DFT results

* amorphous Ga-Zn oxide (Ga:Zn = 1:2), Zn atom (bonded to 4 O; 2.99 Å from the defect) at interstitial H (charge -1; as a hydroxyl; nearest metals Ga at 2.4 Å, Zn at 2.5 Å, Zn at 2.5 Å, Zn at 2.6 Å and Zn at 3.0 Å): r2SCAN (remark: such values missed their lab check; a learned potential made the glass; it may ionize in a larger cell; metals trap two of the electrons, and in HSE06 such forms are almost never as stable as charge +1) ⁶⁷Zn quadrupole coupling constant (C_Q) -16.0 MHz, quadrupolar asymmetry 0.29
* amorphous oxide with a metal composition of In:Ga:Zn = 5:1:6, Zn atom (bonded to 4 O at 1.94 to 2.00 Å), melt-quench model no. 4, without defects: HSE06 on r2SCAN geometries (remark: such values missed their lab check; a learned potential made the glass) ⁶⁷Zn quadrupole coupling constant (C_Q) 22.9 MHz
* amorphous InGaZnO4 of low density (4.75 g/cm³), Zn atom (bonded to 4 O at 1.94 to 2.01 Å), defect-free, quenched sample 5: r2SCAN (remark: such values missed their lab check; a learned potential made the glass) ⁶⁷Zn quadrupole coupling constant (C_Q) -14.2 MHz, quadrupolar asymmetry 0.81
* amorphous In-Ga-Zn oxide (In:Ga:Zn = 1:1:4), Zn atom (bonded to 5 O; 3.77 Å from the defect) at interstitial H (charge -1; as a hydroxyl; nearest metals Zn at 2.5 Å, Zn at 2.5 Å, Zn at 2.5 Å, Zn at 2.6 Å and Zn at 3.1 Å): HSE06 on r2SCAN geometries (remark: such values missed their lab check; a learned potential made the glass; metals trap two of the electrons, and in HSE06 such forms are almost never as stable as charge +1) ⁶⁷Zn quadrupole coupling constant (C_Q) 17.5 MHz